Calculated properties

Task: estimate the PBEsol on HSE06 geometries result for the Ca–H complex (Ca_Al–H_i) in alpha-Al2O3 (charge +2, spin 1, about C1 symmetry, nucleus: Al with 6 O at 1.80 to 2.19 Å, 2.19 Å from the atom with the most spin) (remark: the isotropic part lacks core polarization).
Answer: ²⁷Al isotropic hyperfine coupling constant -6.97 MHz and ²⁷Al dipolar hyperfine coupling b (A∥ = a_iso + 2b) 0.08 MHz

Q: What does r2SCAN on HSE06 geometries give for the Ga–Zn complex (Ga_Al–Zn_Al) in 2H-AlN (charge +1, spin 1, about Cs symmetry, nucleus: Al with 4 N at 1.87 to 1.91 Å, 1.91 Å from the atom with the most spin, mean of 2 alike) (remark: the isotropic part lacks core polarization)?
A: The ²⁷Al isotropic hyperfine coupling constant is -10.2 MHz and the ²⁷Al dipolar hyperfine coupling b (A∥ = a_iso + 2b) is 0.46 MHz.

Task: estimate the PBEsol on HSE06 geometries result for the Al–Al complex (Al_Si–Al_Si) in Si2N2O (Cmc2_1) (charge -1, spin 1/2, about C1 symmetry, nucleus: Al with 1 O at 1.70 Å and 3 N at 1.81 to 1.88 Å, part of the defect, 1.88 Å from the atom with the most spin) (remark: the isotropic part lacks core polarization).
Answer: ²⁷Al isotropic hyperfine coupling constant -18.5 MHz and ²⁷Al dipolar hyperfine coupling b (A∥ = a_iso + 2b) 0.66 MHz